Calculated properties

compound & symmetry & case & method & computed smallest direct gap [eV] \\
\hline
ordered Ga0.5Al0.5As & P2_1/m, monoclinic & - & HSE06 & 0.926 \\
ordered Cd0.5Hg0.5S & R3m, rhombohedral & at 4.5 GPa & HISS & 1.572 \\
Mg2HgZnS4 & P3m1 & - & r2SCAN & 1.570 \\
hexagonal Li3P & - & - & HSE06@PBE & 2.911 \\